DFT results

## Ga7 In1 O12 in P-1, triclinic, interstitial Ga (Ga_i)
r2SCAN with HSE06 band edges results
remark: further charges may be stable
(+3/+1) defect level below the bottom of the conduction band: 0.33 eV

## K6 O7 Si2 in P21/c, monoclinic, C substitutional on O (CO), Wyckoff site 2a, x = 0, y = 0, z = 0
r2SCAN with HSE06 band edges results
(-1/-2) defect level below the bottom of the conduction band: 0.31 eV

## Ca6 Hf1 O8 in Fm-3m, cubic, antisite Hf on the Ca sublattice (HfCa)
HSE06 results
(+1/0) defect level below the bottom of the conduction band: 0.24 eV
(0/-1) defect level below the bottom of the conduction band: 0.13 eV

## B8 BaO, C substitutional on O (CO)
r2SCAN with HSE06 band edges results
(-1/-2) defect level below the bottom of the conduction band: 0.27 eV

## monoclinic AlNbO4 in C2/m, F on O's site, site 4i at 0.37 0 0.81
r2SCAN with HSE06 band edges results
remark: further charges may be stable
(+1/0) defect level below the bottom of the conduction band: 0.96 eV

## tetragonal BiOCl, Pb substitutional on Bi (PbBi)
r2SCAN+rVV10 with HSE06 band edges results
(+1/0) defect level below the bottom of the conduction band: 2.77 eV

## Ba1 O5 Ti2 in Pnma, orthorhombic, Fe substitutional on Ti (FeTi), Wyckoff site 4c, atomic coordinates 0.27, 0.25, 0.9
r2SCAN with HSE06 band edges results
(-1/-2) defect level below the bottom of the conduction band: 0.43 eV

## Ag1 Ba1 O9 P3 in P212121, orthorhombic, antisite Ba on the Ag sublattice (BaAg)
r2SCAN with HSE06 band edges results
(+1/-1) defect level below the bottom of the conduction band: 1.71 eV

## Nb2 O11 Sr1 V2 in Cm, monoclinic, O monovacancy (v_O), Wyck. 4b, frac. coords. 0.47 0.26 0.74
DD-RSH-CAM results
remark: further charges may be stable; By its imaginary polar vibration the perfect crystal would distort at 0 K, and these numbers are for the undistorted form
(+2/+1) defect level below the bottom of the conduction band: 1.76 eV

## Zr3GeO8 in I-42m, Nb on Zr's site, site 2a at 0 0 0
r2SCAN with HSE06 band edges results
(0/-1) defect level below the bottom of the conduction band: 0.80 eV

## Ca2 Ge7 O16 in P-4b2, tetragonal, Cl substitutional on O (ClO), crystallographic site 8i, (x, y, z) = (0.07, 0.86, 0.34)
r2SCAN with HSE06 band edges results
(+1/-1) defect level below the bottom of the conduction band: 0.79 eV

## Ba3 N2 Sb2 Sr3 in P63/mmc, hexagonal, H in an interstitial position (H_i)
r2SCAN+rVV10 with HSE06 band edges results
(+1/-1) defect level below the bottom of the conduction band: 0.15 eV

## orthorhombic Y2TiO5, Nb substitutional on Ti (NbTi)
r2SCAN with HSE06 band edges results
(+1/0) defect level below the bottom of the conduction band: 0.83 eV
(0/-1) defect level below the bottom of the conduction band: 0.24 eV

## karrooite (MgTi2O5), Nb substitutional on Ti (NbTi)
DD-RSH-CAM results
remark: further charges may be stable
(+1/0) defect level below the bottom of the conduction band: 0.90 eV